| Compound | Symmetry | Method | Sizes of the largest moments within atomic spheres (V) [μB] | Sizes of the largest moments within atomic spheres (O) [μB] |
|---|---|---|---|---|
| VSb2O5 | Pnma | HSE | 0.69 | 0.10 |